Ba₂TaO₄ (space group C2/m, No. 12) | r2SCAN+rVV10 | Ba 5d partial density of states at the Fermi level per eV per Ba atom: 0.13 | Ta 5d partial density of states at the Fermi level per eV per Ta atom: 0.27 | O 2p partial density of states at the Fermi level per eV per O atom: 0.016
Sc₂Pt on a ZnS(001) substrate | r2SCAN with HSE06 band edges (remark: this method failed its lab check) | barrier height Φ_Bn: 0.77 eV | barrier height Φ_Bp: 2.59 eV